First-principles data

[HSE06+rVV10 on r²SCAN+rVV10 geometries] Ga adatom on a free-standing 1T-PtS2 monolayer containing a single top-layer S vacancy, adsorbed from above, 47-atom sheet supercell: highest occupied molecular orbital (HOMO) energy with respect to the vacuum on the atom's side of the sheet = -6.06 eV, lowest unoccupied level relative to vacuum on the atom side = -4.90 eV
[r²SCAN+rVV10] Sb adatom on a free-standing 1T-PtS2 monolayer containing a single top-layer S vacancy, adsorbed from above, 47-atom sheet supercell: highest occupied molecular orbital (HOMO) energy with respect to the vacuum on the atom's side of the sheet = -6.06 eV, lowest unoccupied level relative to vacuum on the atom side = -5.80 eV
[r²SCAN+rVV10] isolated Li atom on free-standing monolayer octahedral (1T) PtSe2 with one Pt site vacant, adsorbed from above, 47-atom sheet supercell: highest occupied molecular orbital (HOMO) energy with respect to the vacuum on the atom's side of the sheet = -4.66 eV, lowest unoccupied level relative to vacuum on the atom side = -4.26 eV
[r²SCAN+rVV10] one Co atom on free-standing monolayer 1T-PtS2 with two S vacancies, one in each face and as close as they can be, where it lands, in a periodic sheet of 46 atoms: highest occupied molecular orbital (HOMO) energy with respect to the vacuum on the atom's side of the sheet = -5.83 eV, lowest unoccupied level relative to vacuum on the atom side = -5.05 eV
[r²SCAN+rVV10] one Sb atom on a free-standing trigonal-prismatic (1H) MoS2 monolayer missing two adjacent S atoms from its upper face, adsorbed from above, 79-atom sheet supercell: highest occupied molecular orbital (HOMO) energy with respect to the vacuum on the atom's side of the sheet = -5.97 eV, lowest unoccupied level relative to vacuum on the atom side = -5.59 eV
[r²SCAN+rVV10] h-BN monolayer, free-standing, with a 21.8° tilt grain boundary of 5- and 7-membered rings with like-atom B-B bonds, and one Re atom, adsorbed from above, 96-atom sheet supercell (remark: the cell has a second, opposite boundary): highest occupied molecular orbital (HOMO) energy with respect to the vacuum on the atom's side of the sheet = -4.48 eV, lowest unoccupied level relative to vacuum on the atom side = -2.76 eV
[r²SCAN+rVV10] single W adatom on free-standing monolayer h-BN with one B monovacancy under 6% biaxial tensile strain, adsorbed state, 71-atom supercell of the sheet: highest occupied molecular orbital (HOMO) energy with respect to the vacuum on the atom's side of the sheet = -4.02 eV, lowest unoccupied level relative to vacuum on the atom side = -2.14 eV
[HSE06+rVV10 on r²SCAN+rVV10 geometries] h-BN monolayer, free-standing, with a 21.8° tilt grain boundary of 5- and 7-membered rings with like-atom B-B bonds, and one Mn atom, adsorbed from above, 96-atom sheet supercell (remark: the cell has a second, opposite boundary): highest occupied molecular orbital (HOMO) energy with respect to the vacuum on the atom's side of the sheet = -4.04 eV, lowest unoccupied level relative to vacuum on the atom side = -2.28 eV
[HSE06+rVV10 on r²SCAN+rVV10 geometries] single Bi atom on S-deficient freestanding monolayer GaS, one S atom removed from the top surface, adsorbed from above, 63-atom sheet supercell: highest occupied molecular orbital (HOMO) energy with respect to the vacuum on the atom's side of the sheet = -6.19 eV, lowest unoccupied level relative to vacuum on the atom side = -5.21 eV
[r²SCAN+rVV10] one Li atom on a free-standing octahedral (1T) HfS2 monolayer missing one S atom from the upper face and a nearest S atom from the lower face, adsorbed state, 46-atom supercell of the sheet: highest occupied molecular orbital (HOMO) energy with respect to the vacuum on the atom's side of the sheet = -4.58 eV, lowest unoccupied level relative to vacuum on the atom side = -4.48 eV
[HSE06+rVV10 on r²SCAN+rVV10 geometries] single Fe atom on suspended monolayer h-BN with a six-atom nanopore (one ring missing), adsorbed state, 66-atom supercell of the sheet: highest occupied molecular orbital (HOMO) energy with respect to the vacuum on the atom's side of the sheet = -5.72 eV, lowest unoccupied level relative to vacuum on the atom side = -3.49 eV
[HSE06+rVV10 on r²SCAN+rVV10 geometries] single In atom on suspended monolayer h-BN with a six-atom nanopore (one ring missing), adsorbed state, 66-atom supercell of the sheet: highest occupied molecular orbital (HOMO) energy with respect to the vacuum on the atom's side of the sheet = -5.50 eV, lowest unoccupied level relative to vacuum on the atom side = -4.08 eV
[r²SCAN+rVV10] one Ni atom on free-standing monolayer 1H-MoTe2 with two Te vacancies, one in each face and as close as they can be, where it lands, in a periodic sheet of 61 atoms: highest occupied molecular orbital (HOMO) energy with respect to the vacuum on the atom's side of the sheet = -5.01 eV, lowest unoccupied level relative to vacuum on the atom side = -3.96 eV
[r²SCAN+rVV10] one Pd atom on substrate-free monolayer 1H-MoSe2 with one vacant Mo site, adsorbed state, 80-atom supercell of the sheet: highest occupied molecular orbital (HOMO) energy with respect to the vacuum on the atom's side of the sheet = -5.17 eV, lowest unoccupied level relative to vacuum on the atom side = -4.58 eV
[HSE06+rVV10 on r²SCAN+rVV10 geometries] single Rh atom on Se-deficient freestanding monolayer GaSe, one Se atom removed from the top surface, adsorbed from above, 63-atom sheet supercell: highest occupied molecular orbital (HOMO) energy with respect to the vacuum on the atom's side of the sheet = -6.11 eV, lowest unoccupied level relative to vacuum on the atom side = -4.97 eV
[r²SCAN+rVV10] Pd adatom on freestanding h-BN (monolayer) with a four-atom pore, made by removing one N and its three neighbours, with each of the 6 rim atoms capped by a single H, adsorbed state, 74-atom supercell of the sheet: highest occupied molecular orbital (HOMO) energy with respect to the vacuum on the atom's side of the sheet = -4.76 eV, lowest unoccupied level relative to vacuum on the atom side = -2.71 eV